DFT results

Co grown pseudomorphically on Al(110); rev-vdW-DF2 (remark: the same calculation in r2SCAN+rVV10 missed its lab check on wetting); energy to add 2 monolayers together from the unstrained bulk metal, per cell with one atom in each: 1.00 eV